Calculated properties

Crystal; Space group; System; Functional; Remark; Result; expt.
rhombohedral Be4CuPt; No. 160; -; r²SCAN; -; net magnetic moment μ 0.0 μB per atom; -
rhombohedral NaS6Ta3; No. 155; -; r2SCAN+rVV10; -; E_form -1.3 eV/atom; -
rhombohedral GeI2Sc2; No. 166; -; HSE; -; theoretical min. direct gap 1.18 eV; -
tetragonal lead iodide; No. 137; -; r2SCAN+rVV10; -; theoretical min. direct gap 2.29 eV; PbI2 (hexagonal, P-3m1): band gap = 2.3 eV (300 K, direct)
BaPt; P63/mmc; -; GGA-PBEsol; -; "ωln 7.5 meV; twice the first moment of the Eliashberg function α²F(ω) 10 meV²"; -
orthorhombic potassium triniobate; No. 63; -; r²SCAN; without LO-TO splitting; top zone-centre optical mode 993 1/cm; -
tetragonal Cu2Hf; No. 139; -; r²SCAN; -; net magnetic moment μ 0.0 μB per atom; -
Cs2OsWO8; I-42m; gap: HSE06, wavelength: 589, thickness: 500; r2SCAN with independent particles and HSE06's gap, where absorption reaches 1 per μm; -; threshold energy hν for an absorption coefficient of 1 per micron 2.13 eV; -
rhombohedral CsGeCl3; R3m; -; r²SCAN; -; high-frequency relative permittivity 3.91; -
alpha-tantalum hemicarbide; -; -; r²SCAN; -; "crystallographic density Dx 14.99 g cm⁻³; formation energy with respect to competing phases -126 meV atom⁻¹; cohesive energy (E_coh) 8.54 eV/atom; density of states at the Fermi level 0.21 per eV per atom"; "density = 15.04 g/cm³ (X-ray); Ta2C (hexagonal): cohesive energy = 8.58 eV per atom (atomization energy from thermochemical data at 298 K)"
orthorhombic H8RuSr; No. 59; -; r2SCAN+rVV10; -; net magnetic moment μ 0.0 μB per atom; -
CaAsN; Pnma; -; HSE; -; theoretical E_gap 0.5 eV; -
rhombohedral Al3Ca4NaO9; No. 148; -; HSE; -; theoretical min. direct gap 4.60 eV; -
monoclinic barium metavanadate; No. 12; -; r2SCAN+rVV10; -; "wavenumber of the softest optical phonon 93 1/cm; highest optical phonon frequency for q → 0 including the nonanalytic term 965 1/cm; total bandwidth of hyperbolic dispersion 777 1/cm"; -
trigonal Be7Cu4Mo; No. 156; -; r²SCAN; -; net magnetic moment μ 0.0 μB per atom; -
monoclinic calcium hexafluorozirconate; No. 11; -; r²SCAN; -; "crystallographic density Dx 4.24 g cm⁻³; formation energy with respect to competing phases -5 meV atom⁻¹; cohesive energy (E_coh) 5.78 eV/atom"; -
tetragonal Pt2Th; No. 139; -; GGA-PBEsol; -; "smallest principal value of the phonon-limited resistivity tensor at room temperature 5.19 μΩ-cm; resistivity anisotropy ρ_max/ρ_min 1.53; ρph(77 K) from Ziman's resistivity formula 1.17 μΩ-cm; phonon-limited temperature coefficient of resistivity α (300 K) 0.35 % per K; Drude relaxation time at room temperature 31.5 fs; ħω_p (PBEsol) 5.14 eV"; -
CsBi(SO4)2; P-3; -; HSE; -; theoretical min. direct gap 6.11 eV; -
Rb6OTe2; P-31m; -; r2SCAN+rVV10; -; volume 43 Å³ per atom; -
LiZnI5; P2; -; r²SCAN; -; E_form -0.6 eV/atom; -
orthorhombic CdCu2O2; No. 21; -; HSE; -; volume 15 Å³ per atom; -
monoclinic C3In2N6; No. 12; -; r2SCAN+rVV10; -; static k value 9; -
orthorhombic BaFO3V; No. 62; -; r2SCANh; -; net magnetic moment μ 0.0 μB per atom; -
cubic barium aluminum niobate; No. 225; temperature: 600, bands: hse06, carriers: electrons, doping: 21; perturbation theory (r2SCAN); -; electronic relative permittivity εel provided to AMSET 4.5; -
tetragonal Ag4BrCuI4; No. 82; -; r2SCAN+rVV10; -; "crystallographic density Dx 5.65 g cm⁻³; formation energy with respect to competing phases 33 meV atom⁻¹; cohesive energy (E_coh) 2.66 eV/atom"; -
trigonal S3Sr2Th; No. 164; -; GGA-PBEsol; -; volume 25 Å³ per atom; -
chalcopyrite zinc silicon arsenide; -; -; r2SCAN+rVV10; -; "hole effective mass in the heaviest direction 0.39 m_0; vertical energy spacing from the valence band edge to the next band below 0.13 eV; closest approach in energy of the next band to the lowest conduction band in the vicinity of the CBM 0.16 eV; minimum splitting between the top two valence bands near the VBM 0.06 eV; heavier-carrier mean m* 0.35 m_0"; -
tetragonal Al2Cu4Pt; No. 139; -; r²SCAN; -; net magnetic moment μ 0.0 μB per atom; -
Hg2SnSe4; Pc; -; HSE; -; E_form -0.4 eV/atom; -
tetragonal Br6CrCs2Mn; No. 139; -; r2SCAN+U+rVV10; -; crystallographic density Dx 4.57 g cm⁻³; -
MgAl2As2Se4; P-3m1; -; HSE; -; theoretical E_gap 1.2 eV; -
cubic AgCl6Cs2Y; No. 225; -; GGA-PBEsol; -; crystallographic density Dx 3.79 g cm⁻³; -